Simulation summary

* reaction Ir(acac)(CO)2* + O* → Ir(acac)(CO)* + CO2* on Ir(100), acac: acetylacetonate: RPBE//rev-vdW-DF2 (remark: only an estimate, as no saddle converged) activation energy relative to the separately adsorbed reactants 1.23 eV
* AlMe2Cl adsorbed on bare diamond(100), with symmetric dimers (2×1), molecular adsorption, coverage 0.99 nm⁻²: ωB97M-V//r²SCAN+rVV10 (remark: the same calculation in r2SCAN+rVV10 missed its lab check; partly dissociated, with a bond stretched by over 18%; at best metastable, as a reacted form is lower in r2SCAN+rVV10) binding energy relative to ½ (Me2AlCl)2 in the gas phase (negative = more stable than the free molecule) -0.75 eV
* α-quartz SiO2 (P3221), vacancy of Si next to interstitial H, net spin 0 μB at charge -1 and 1 μB at charge -2: r²SCAN (remark: one charge is never the lowest (negative U); this method missed its lab check) (-/2-) defect level above the top of the valence band 3.43 eV, (-/2-) defect level below the bottom of the conduction band 3.18 eV
* amorphous In-Ga-Zn oxide (In:Ga:Zn = 5:1:6), In atom (with a share of the trapped electrons; neighbours O at 2.12, 2.15 and 2.20 Å; nearest metal Zn at 2.60 Å; 1.27 Å from the defect) at an O vacancy (charge 0; the missing O was bonded to 1 In and 2 Zn; nearest metals In at 1.3 Å, Zn at 1.7 Å, Zn at 2.7 Å, Zn at 2.8 Å and Zn at 3.2 Å): r²SCAN (remark: such values missed their lab check, which had only other elements; a learned potential made the glass; includes a lasting rearrangement of the glass) ¹¹⁵In NMR quadrupolar coupling parameter C_Q -308 MHz, electric-field-gradient (EFG) asymmetry η 0.44
* splitting of surface-bound CH3OH into surface-bound CH2OH and one H adatom on Mo(321) with C6H5C2H5 preadsorbed at an areal density of 1.2 nm⁻², 1.67 nm² cell, PhEt: ethylbenzene: optB88-vdW//rev-vdW-DF2 (remark: the same calculation in rev-vdW-DF2 missed its lab check on clean surfaces' barriers; any barrier to entering the layer is left out) TS energy vs. gas-phase reactant -0.24 eV
* amorphous oxide of In and Ga in the atomic ratio 1:2, O atom (neighbours Ga at 1.89 Å (which has 5 O), Ga at 1.91 Å (5 O), In at 2.20 Å (6 O)), non-defective cell, melt-quench realization 3, spectrum broadened by 1 eV, photon energies calibrated using the experimental ZnO peak: r²SCAN with half a core hole (remark: such values missed their lab check; a learned potential made the glass) rising-edge energy at 0.25 Mb in the O K-edge absorption spectrum 532.26 eV, center of gravity of the O K-edge absorption from 528 to 548 eV 539.11 eV, location of the 1st of 4 maxima in the O K-edge absorption cross-section 534.2 eV, photon energy of O K-edge absorption peak 2 of 4 537.2 eV, oxygen K-edge NEXAFS peak position (3rd peak out of 4) 539.6 eV, E_peak (O K-edge XAS, peak 4 of 4) 546.2 eV
* amorphous In-Ga-Zn oxide (In:Ga:Zn = 3:1:1), O atom (bonded to 1 In and 2 Ga; 3.96 Å from the defect) at an O vacancy (charge 0; the missing O was bonded to 2 In and 1 Ga; nearest metals In at 1.6 Å, Ga at 1.7 Å, In at 2.2 Å, In at 3.1 Å and Zn at 3.5 Å): r²SCAN (remark: such values missed their lab check; a learned potential made the glass) electric quadrupole coupling constant C_Q of the O-17 nucleus 3.46 MHz, electric-field-gradient (EFG) asymmetry η 0.52
* GaN(0001) with its top Ga layer fully capped by OH and H2O in a 3:1 ratio, In atom (in C2H6In; bonded to 2 C, and to 2 O of the surface) of the adsorbed product of the step O-H* + InMe3 → O-InMe2* + CH4, surface coverage 0.95 nm⁻²: r²SCAN+rVV10 (remark: the slab has an unscreened polarization field; the surface is metastable, as it has a lower form; the product may have lower forms) min. In-C bond distance 2.16 Å, longest In-C bond distance 2.19 Å, shortest In(adsorbate)–O(surface) bond length 2.19 Å, longest In–O(surf) bond length 2.23 Å, height relative to the topmost heavy atom of the surface before adsorption 1.5 Å
* amorphous oxide of Ga and Zn in the atomic ratio 1:1, O atom (bonded to 2 Ga and 2 Zn; to 1 Ga and 2 Zn without the defect; 2.74 Å from the defect) at interstitial H (charge -1; as a hydroxyl; nearest metals Ga at 2.4 Å, Zn at 2.5 Å, Zn at 2.5 Å, Ga at 2.8 Å and Ga at 3.0 Å): r²SCAN (remark: such values missed their lab check; a learned potential made the glass; metals trap two of the electrons) electric quadrupole coupling constant C_Q of the O-17 nucleus -3.05 MHz, electric-field-gradient (EFG) asymmetry η 0.81
* bilayer of WSSe (S-W-Se from the bottom) on WSSe (Se-W-S from the bottom) sliding from AbA BcB to AbA CaC stacking, out-of-plane pressure of 1 GPa, stacking labeled bottom to top, anions in uppercase: optB86b-vdW (remark: the same calculation in r2SCAN+rVV10 missed its lab check; sensitive to the choice of valence shells) shear domain wall thickness in the FK model 3.52 nm
* aqueous conversion of [Ti(C2O4)2(OH)(H2O)]⁻ (distorted octahedral, singlet, ligand bound by 4 carboxyl O) to [Ti(C2HO4)(C2O4)(OH)2]⁻ (octahedral, singlet, ligand bound by 4 carboxyl O, protonated at carboxyl O), balanced by liquid water; ligand, in any protonation state: oxalate: r²SCAN-D4/SMD//B3LYP-D4 with no outer waters (remark: not checked against measurements) standard-state Gibbs free energy change (25 °C) 15.9 kJ mol⁻¹
* a shorted capacitor of wurtzite Zn0.67Mg0.33O (0001) between Zr(0001) electrodes, 8 cation planes thick, ordered alloy with zigzag chains of the rarer cation, hcp Zr strained to fit the film, single domain: RPBE on r²SCAN+rVV10 geometries (remark: not checked against measurements; an interface reacted; carriers spilled into the film in r2SCAN+rVV10, so barriers and fields reflect a pinned band edge, not the interface) out-of-plane electric field E_z inside the film (negative if antiparallel to P) 4.6 MV/cm
* diamond-cubic Ge (Fd-3m), Sb on Ge's site next to a vacancy of Ge, at the measured lattice, charge 0, spin 1/2, about Cs symmetry, nucleus: Ge with 4 Ge at 2.45 to 2.47 Å, 2.47 Å from the atom with the most spin: HSE (remark: the isotropic part lacks core polarization) isotropic hyperfine coupling A_iso of the ⁷³Ge nucleus -6.95 MHz, anisotropic ⁷³Ge hyperfine coupling constant b (A∥ = a + 2b) -2.17 MHz
* amorphous oxide of Ga and Zn in the atomic ratio 2:1, Ga atom (bonded to 4 O; 3.37 Å from the defect) at interstitial H (charge -1; as a hydroxyl; nearest metals Ga at 2.4 Å, Zn at 2.5 Å, Zn at 2.7 Å, Ga at 3.2 Å and Ga at 3.2 Å): r²SCAN (remark: not checked against measurements; a learned potential made the glass; metals trap two of the electrons; without the cell's charged background, about 0.2 eV higher per unit of positive charge; with the core hole its sign may differ) Ga 1s XPS binding energy shift (initial-state approximation) referenced to the mean of all Ga sites in the defect-free film 0.08 eV, Ga 1s binding energy shift in the initial-state approximation, relative to the same atom without the defect -0.12 eV
* gaseous CuFCl, name: chlorofluorocopper: G0W0@ωB97X-D3(BJ)//ωB97X-D3(BJ) (remark: not checked against measurements) vertical ionization energy from occupied level 1 (counted from the HOMO, degenerate levels as one) 11.9 eV, vertical ionization energy from occupied level 2 (counted from the HOMO, degenerate levels as one) 13.3 eV, vertical ionization energy from occupied level 3 (counted from the HOMO, degenerate levels as one) 13.4 eV, vertical ionization energy from occupied level 4 (counted from the HOMO, degenerate levels as one) 14.0 eV, vertical ionization energy from occupied level 5 (counted from the HOMO, degenerate levels as one) 14.6 eV, vertical ionization energy from occupied level 6 (counted from the HOMO, degenerate levels as one) 15.3 eV
* wurtzite AlN (P6_3mc), Al-site Ca complexed with Al-site Be, charge -1, spin 1/2, about C1 symmetry, nucleus: Al with 4 N at 1.86 to 1.90 Å, 1.9 Å from the atom with the most spin: PBEsol on HSE06 geometries aluminum-27 nuclear quadrupole coupling eQV_zz/h -3.97 MHz, site spin magnetisation (Voronoi-cell integration) 0.001 electrons
* zinc-blende InP, interstitial H atom complexed with In-site Cd, charge 0, C3v symmetry, atom: the defect's H, with 1 P and 1 Cd as neighbours: r²SCAN single-atom spring constant k_max along the stiffest direction with all other atoms clamped 20.8 eV/Å², on-site force constant along the intermediate principal axis (all other atoms fixed) 0.70 eV/Å², self-force constant along the softest principal axis with the rest of the lattice frozen 0.70 eV/Å², harmonic zero-point energy difference (H minus D) 58 meV
* sublimation of solid HgI2 to gaseous HgI2, structure: layered, space group: I41/amd, formula units per primitive cell: 8: PBE0-D4//rev-vdW-DF2 (remark: the same calculation in rev-vdW-DF2 missed its lab check on differences between like compounds) static sublimation energy without vibrational contributions 98.2 kJ mol⁻¹, molar sublimation enthalpy Δ_subH_m(298 K) 94.5 kJ mol⁻¹, D4 contribution to ΔE_sub (static) 78.4 kJ mol⁻¹
* HfO2:Sc (Pca2₁, 6.25% cation-site substitution, 1.56% of O sites vacant for charge balance), epitaxially strained to the (111) plane of the polar phase at -1% biaxial strain, in its own lowest-energy orientation, single Hf30Sc2O63 SQS: r²SCAN+rVV10 ECN of Sc 6.3, average bond length of Sc 2.128 Å, ECN of Hf 6.7, average bond length of Hf 2.122 Å, ECN of O 3.4, average bond length of O 2.121 Å
* ZrHfO4 (P2_1), Zr-site Li, atomically ordered alloy: HSE maximum stable charge state, q_max 2 e, lowest stable charge state -3 e
* single Zn adatom on clean NiSi(010) (Pnma setting with b as the shortest axis): transition-state theory on rev-vdW-DF2 with r²SCAN+rVV10's prefactor (remark: the same calculation in r2SCAN+rVV10 missed its lab check on barriers; probably depends on the cell's size; the thin slab distorts; the surface is metastable, as it has a lower form) hopping rate per path in the second easiest direction at 25 °C 0.032 s⁻¹, hopping rate per path in the second easiest direction at 100 °C 21 s⁻¹, hopping rate per path in the second easiest direction at 250 °C 35000 s⁻¹, hopping rate per path in the second easiest direction at 400 °C 2.1e+06 s⁻¹
* monoclinic HfO2 (P2_1/c), Hf monovacancy complexed with Hf-site W, total magnetization (μB): 1 for q = -1, 0 for q = -2: HSE (remark: one charge is never the lowest (negative U); such barriers missed their lab check, and real ones can be far lower) electron capture barrier E_b (classical, CCD, initial charge state q = -1) 1.33 eV
* gaseous SnH3(CF3), name: trihydrido(trifluoromethyl)tin: binary-encounter-Bethe (BEB) theory on G0W0 levels//ωB97X-D3(BJ) (remark: not checked against measurements) Maxwellian-averaged ionization rate coefficient at an electron temperature of 2 eV 1e-16 m³/s, Maxwellian-averaged ionization rate coefficient at an electron temperature of 3 eV 1.1e-15 m³/s, Maxwellian-averaged ionization rate coefficient at an electron temperature of 5 eV 9.1e-15 m³/s, Maxwellian-averaged ionization rate coefficient at an electron temperature of 10 eV 5.6e-14 m³/s
* BiSbTe3 (P2/m), interstitial H atom, atomically ordered alloy: HSE (remark: a charge may not be stable; a lower state may be missing; this method missed its lab check) maximum stable charge state, q_max 1 e, lowest stable charge state -1 e
* bare β-Ga2O3(010), surface Ga atom (bonded to 3 O, and to S of the adsorbate; level with the adsorbate-free surface's top heavy atom; one of 2 alike) beside reacted H2S (split into SH (on Ga) and H (on O)), coverage 0.73 per nm²: HSE06 ΔSCF on r²SCAN+rVV10 geometries (remark: its lab check passed, but had no case like this; the surface is metastable, as it has a lower form; its calibration, in a metal, may not carry over; other products may be lower) E_B(Ga 2p3/2) (adsorbate-free surface E_vac = 0, calibrated to one experimental line) 1123.12 eV
* F dopant at the O site of amorphous In-Zn-O with cation ratio In:Zn = 5:1, per-site values, averaged: HSE06 (relaxed in HSE06) + transition-state theory with r²SCAN prefactors (remark: a learned potential made the glass; not checked against measurements; a lower hop is often missed; one hop doesn't show how mobile it is) log10 of the lowest-barrier hop rate per second, charge +1, F moving to another site, at 100 °C -8.4, log10 of the lowest-barrier hop rate per second, charge +1, F moving to another site, at 250 °C -2.4, log10 of the lowest-barrier hop rate per second, charge +1, F moving to another site, at 400 °C 1.0
* 2H-WS2 (P6_3/mmc), S-site N complexed with S-site C, 2H polytype, at the measured lattice, charge -1, C3v symmetry, local vibrational mode: the 2nd highest of 4, shared by the defect's C and N: r²SCAN harmonic ¹⁴N → ¹⁵N isotope shift for the defect N atom -7.7 cm⁻¹, harmonic isotope shift ν(¹³C) − ν(¹²C) for substitution of the defect C atom -14.6 cm⁻¹
* reaction 4 AlH3(N(CH3)3)(g) + NiCp(NO)(g) → NiAl3(s) + AlCp(g) + 4 N(CH3)3(g) + 7/2 H2(g) + NH3(g) + H2O(g): CCSD(T) with measured sublimation enthalpies and rev-vdW-DF2's formation energy of the solid 298 K reaction enthalpy -3.59 eV
* Re (P6_3/mmc), substitutional Hf: optB86b-vdW on r²SCAN geometries (remark: not checked against measurements) heat of solution of Hf from bulk hafnium 0.77 eV
* diamond cubic Si (Fd-3m), Pt on Si's site next to interstitial Li, net spin 1 μB at charge 0 and 2 μB at charge -1: r²SCAN (remark: the spin is unsure; such values missed their lab check) reorganization energy in charge state 0, from the optimized geometry of charge state -1 0.08 eV, Huang–Rhys S of the final charge state 0 after a vertical transition at the geometry of charge state -1 4.1, effective mode energy in charge state 0, one-dimensional 0/-1 configuration coordinate 19 meV, reorganization energy in charge state -1, from the optimized geometry of charge state 0 0.09 eV, Huang–Rhys S of the final charge state -1 after a vertical transition at the geometry of charge state 0 4.9, effective mode energy in charge state -1, one-dimensional 0/-1 configuration coordinate 18 meV
* substitutional Be on the Ti site in amorphous TiB2, mean across local environments, one per site: r²SCAN (remark: not checked against measurements; a learned potential made the glass; some hops differ from the host atom's; sites were chosen for an easy hop of the host's atom) dopant–vacancy pair binding energy, adjacent Ti vacancy, positive if attractive 0.02 eV
* hexagonal La2O3 (P-3m1), La-site Ni, charge +1, spin 2, about Cs symmetry, nucleus: O with 5 La at 2.67 to 2.81 Å and 4 O at 2.96 to 3.03 Å, 3.34 Å from the atom with the most spin: DD-PBE0 on HSE06 geometries (remark: a lower, rearranged state exists) ¹⁷O isotropic hyperfine coupling constant -9.82 MHz, ¹⁷O anisotropic HFCC A_aniso (A∥ = A_iso + 2A_aniso) -31.4 MHz, oxygen-17 quadrupole coupling constant (QCC) -15.6 MHz, site spin magnetisation (Voronoi-cell integration) 0.868 electrons